DFT results

Ru5Ni5IrCo in Imm2 by DFT (PBEsol) → mean atomic volume 12.0 Å^3/atom